DFT results

| Compound | Symmetry | Case | Method | Remark | Defect formation energy at mid-gap [eV] |
|---|---|---|---|---|---|
| monoclinic hafnium dioxide | - | O_{i} defect, Δμ at the growth limit of lowest defect ΔHf | r2SCAN with HSE06 band edges | - | 1.89 |
| chalcopyrite BeGeAs2 | - | Ni_{Ge} defect, Δμ at the growth limit of lowest defect ΔHf | r2SCAN with HSE06 band edges | - | 1.52 |
| lithium hexahydridoplatinate(IV) | Fm-3m | Zn_{Li} defect, chemical potential limit: equilibrium with host decomposition phases | r2SCAN with HSE06 band edges | - | 1.02 |
| AsP | C2/m | C_{P} defect, Δμ at the growth limit of lowest defect ΔHf | r2SCAN+rVV10 with HSE06 band edges | further charges may be stable | 2.24 |
| CuScHfS4 | Imma | Hf on Sc's site, in the growth that favours it most | r2SCAN with HSE06 band edges | further charges may be stable; Its formation energy is below zero at every Fermi level, so either the crystal takes up this defect in bulk, or a competing phase that would limit it isn't listed | -0.65 |
| ordered Mg0.5Cd0.5Te0.25Se0.75 | C2 | V_{Cd} defect, Δμ at the growth limit of lowest defect ΔHf | r2SCAN+rVV10 with HSE06 band edges | - | 1.81 |
| Zn4B6O13 | I-43m | Be_{B} defect, Δμ at the growth limit of lowest defect ΔHf | r2SCAN with HSE06 band edges | further charges may be stable | 0.82 |
| Cu2HfTe2S | C2/m | Co_{Hf} defect, Δμ at the growth limit of lowest defect ΔHf | r2SCAN with HSE06 band edges | further charges may be stable | 1.23 |
| magnesium germanium nitride | I-42d | V_{N} defect, chemical potential limit: equilibrium with host decomposition phases | r2SCAN with HSE06 band edges | - | 1.67 |
| rhodium diantimonide | P21/c | C_{Sb} defect, 4e site, x = 0.16, y = 0.14, z = 0.83, in the growth limit that most favours the defect | r2SCAN with HSE06 band edges | - | 4.11 |
| lithium metaborate | I-42d | Zn_{Li} defect, Δμ at the growth limit of lowest defect ΔHf | r2SCAN with HSE06 band edges | further charges may be stable | 1.50 |
| Zn3BeS4 | I-42m | F_{S} defect, Δμ at the growth limit of lowest defect ΔHf | r2SCAN with HSE06 band edges | - | 1.94 |
| Ge2SiS4 | P21/c | As_{Ge} defect, 4e site, x = 0.03, y = 0.17, z = 0.28, in the growth limit that most favours the defect | r2SCAN+rVV10 with HSE06 band edges | further charges may be stable | 1.11 |
| Cu2HgIn2S5 | Cm | In on Hg's site, in the growth that favours it most | r2SCAN with HSE06 band edges | - | 0.11 |
| Y6SeO12 | R-3 | interstitial Y, in equilibrium with the phases into which the crystal would decompose | r2SCAN with HSE06 band edges | further charges may be stable | 3.67 |
| half-Heusler LaPdBi | - | V_{Bi} defect, Δμ at the growth limit of lowest defect ΔHf | r2SCAN+rVV10 with HSE06 band edges | further charges may be stable | 2.93 |
| Rb2Mg5As4 | Cmcm | O on As's site, site 8f at 0 0.27 0.1, in the growth that favours it most | r2SCAN+rVV10 with HSE06 band edges | - | 2.31 |
| BaCaO2 | Pnma | F on O's site, site 4c at 0.16 0.25 0.75, in the growth that favours it most | r2SCAN with HSE06 band edges | further charges may be stable | -0.89 |
| AgGaSiSe4 | I-4 | H_{i} defect, Δμ at the growth limit of lowest defect ΔHf | r2SCAN+rVV10 with HSE06 band edges | - | 1.79 |
| strontium selenite | P21/c | La_{Sr} defect, Δμ at the growth limit of lowest defect ΔHf | r2SCAN+rVV10 with HSE06 band edges | - | 1.06 |
| RbOH·H2O | Cmc21 | Ca on Rb's site, in the growth that favours it most | r2SCAN with HSE06 band edges | - | 0.88 |
| Cu2CdGeSe2S2 | C2 | Sm_{Cd} defect, Δμ at the growth limit of lowest defect ΔHf | r2SCAN with HSE06 band edges | - | 1.43 |
| Ga2AlSb3 | I-4m2 | Ga_{Al} defect, Δμ at the growth limit of lowest defect ΔHf | r2SCAN+rVV10 with HSE06 band edges | - | -0.03 |
| Ta9VO25 | I-4 | Ti_{Ta} defect, 8g site at (0.12, 0.68, 1.0), under growth conditions most favorable to the defect | r2SCAN with HSE06 band edges | - | 0.75 |